Compound, Symmetry, experimental value, Method, Formation enthalpy [eV per atom]
AlTiTaN4, C2/m, -, DFT-r2SCAN, -1.4
BeNiSi, "P-62m, #189", -, DFT-r2SCAN, -0.2
manganese dioxide (MnO2), "Pbcn, #60", "MnO2 (pyrolusite, P42/mnm): formation enthalpy -520 kJ/mol, or -1.796 eV/atom (298 K)", r2SCAN+U, -1.8
NiMg3O4, "Pm-3m, #221", -, r2SCAN+U, -2.6
ScMnInBi3, P63mc, -, r2SCAN+rVV10, -0.2
Al4As2Se3, "P21, #4", -, r2SCAN+rVV10, -0.8
CsFe3Mo2O11, P321, -, r2SCAN+U, -1.8
Be4MnO5, Pmn21, -, r2SCAN+U, -2.8
AlPt3Sc, "Cmmm, #65", -, DFT-r2SCAN, -1.1
Li3MnC2O8, "P-1, #2", -, r2SCAN+U, -1.8
Ni4MgS5, "Amm2, #38", -, r2SCAN+rVV10, -0.7
Fe2AuAs, P21/m, -, r2SCAN+rVV10, 0.1
CuHgO2, I41/a, -, r2SCAN+U, -0.6
CuTiO2(TeO3), Pna21, -, r2SCAN+rVV10, -1.9
Li2Zn3P2H2, P3m1, -, DFT-r2SCAN, -0.4
BiTa3, "P4/mmm, #123", -, r2SCAN+rVV10, 0.0
MgCa2O3, "P21/m, #11", -, DFT-r2SCAN, -3.1
NaRh2NbO6, P63/m, -, DFT-r2SCAN, -1.8
MoV2O8, "P21/m, #11", -, r2SCAN+rVV10, -2.3
Sc3HfPt4PbBi3, P-43m, -, DFT-r2SCAN, -1.0
Ti4O3N2, "Pmmm, #47", -, DFT-r2SCAN, -2.6
ZrMg3O5, "Pc, #7", -, DFT-r2SCAN, -3.2
TaMn3N4, "P-43m, #215", -, DFT-r2SCAN, -0.8
Cr2W, "I4/mmm, #139", -, DFT-r2SCAN, 0.2
La3SnTe2, P-3m1, -, DFT-r2SCAN, -1.6
MoSi2O7, P21, -, r2SCAN+rVV10, -2.6
NiCo6Ta, "P4/mmm, #123", -, DFT-r2SCAN, 0.0
Nb2Ti3Sb, "P-3, #147", -, DFT-r2SCAN, -0.3
Mo5Si6O27, "P-1, #2", -, r2SCAN+rVV10, -2.5
SnCoNiS4, "P21, #4", -, r2SCAN+rVV10, -0.5
Ir4Ge3, Pnma, -, DFT-r2SCAN, -0.1
NbCu3O6, "Ia-3, #206", -, DFT-r2SCAN, -1.4